Computed values

According to revM11, CO2 (#15) (at 3 GPa) has a theoretical electronic band gap of 13.81 eV. According to DFT (r2SCAN), Cs4In4Po3Te (#8) has a calculated density of 5.380 g/cm^3, a mean nearest-neighbour (NN) spacing of 3.299 Å, a lattice constant a of 9.448 Å, a b-axis length of 11.30 Å, a unit cell dimension c of 10.37 Å and a conventional unit-cell parameter β of 103.2 °. At the r2SCAN+D3(BJ) level, C12H14N4O6Zn (#2) (at 2 GPa) shows an average electron effective mass of 1.57 m_e. At the PET-OMAD-S (machine-learned potential) level, BaLi2HfSe4 (#121) shows a bulk modulus B0 of 33 GPa. According to hybrid DFT (HSE06), Ag2Sn3GeAs6 (#1) has a mean atomic volume of 26.8 Å3/atom. According to mBEEF, Cr2FeGa (#216) (remark: doubtful) has a theoretical electronic band gap of 0.00 eV. At the DFT (PBEsol) level, PtAu8 (#139) shows a mean atomic volume of 16.8 Å3/atom. According to HSE06+BSE, C7H8S (#4) has an exciton binding energy (lowest direct state) of 1.394 eV and an index of refraction n at a wavelength of 589 nm accounting for electron-hole attraction of 1.825. According to MACE-MPA-0 (machine-learned potential), MnAl (P4/mmm) (-1.5% uniaxial strain along [001]) has a mean atomic volume of 13.3 Å3/atom. According to hybrid DFT (HSE06), Ag2Te3 (#43) (+5.4% shear strain between [001] and [100]) has a theoretical Eg (direct) of 0.895 eV. At the SevenNet-0 (machine-learned potential) level, Ba9Ge4O (#87) (remark: without LO-TO splitting) shows a top zone-centre optical mode of 216 1/cm. At the DFT (PBEsol) level, Ta3Cr2 (#139) (+3.6% biaxial strain in the (001) plane, other dimensions held) shows a N(E) within ~0.2 eV of EF of 1.210 states/eV per atom, an E_strained − E_unstrained of 57.50 meV/atom and a mean in-plane stress σ∥ (positive = tensile) of 15.80 GPa. At the DFT (PBEsol) level, BaTiSe3 (#156) shows an average electron effective mass of 0.70 m_e. At the r2SCAN-L level, PdAu3Sb6 (#156) shows a N(E) within ~0.2 eV of EF of 0.561 states/eV per atom. At the HSE12 level, MgY2Ni4Si3 (P-4m2) (+1.5% biaxial strain in the (110) plane, other dimensions held) shows a N(E) within ~0.2 eV of EF of 0.332 states/eV per atom. According to MACE-MPA-0 (machine-learned potential), TiMoTaC3 (P3m1) has a mean atomic volume of 10.6 Å3/atom.